DFT results

formula  method  remark  log10 of the site-normalized backward rate constant in s⁻¹ at unit coverages, 300 °C
dissociation of adsorbed AlH(N(CH3)2) into adsorbed AlH and adsorbed N(CH3)2 on Mo(110)  harmonic transition-state theory on optB88-vdW//rev-vdW-DF2  the same calculation in rev-vdW-DF2 missed its lab check on barriers; the barrier may be far too high, as the path may not begin at the reactant's lowest pose  7.6